Calculated properties

SCAN+rVV10 run on K3Nb2BiO9 [No. 164], neutral K vacancy defect (site 1 of 2), 30-atom host supercell finished: net spin magnetization integrated over the cell = 0.988 μ_B, max. atomic spin moment ms = 0.096 μ_B
DFT-HSE06 run on Ge3C [No. 44], (100) face, 9.3 Å slab finished: computed E_gap = 0.0 eV
r²SCAN-L run on Nb2C [P-3m1], Sb substituting for Nb, 1 in 18 finished: average DOS within approximately ±0.4 eV of the Fermi level = 0.394 states/eV per atom
HISS run on CsRbTlBi [No. 44], (010) face, 12.5 Å slab finished: conduction band minimum below the vacuum level = 1.6 eV
optB86b-vdW run on Mg8Bi [No. 139], (100) face, 9.7 Å slab (remark: doubtful: it includes the strain energy of another functional's geometry) finished: surface energy γ = 0.8 J/m^2
DFT-r2SCAN run on Ag4Al3 [C2/m], (110) surface, 8.3 Å film finished: workfunction = 4.3 eV
r²SCAN+rVV10 run on Zr4RuOs3Fe4Sn4 [No. 215] finished: mean atomic volume = 16 Å3/atom
SG4 run on PdTe2 (palladium ditelluride) [No. 62], neutral Pd vacancy defect, 24-atom host supercell finished: average DOS within approximately ±0.4 eV of the Fermi level = 0.493 states/eV per atom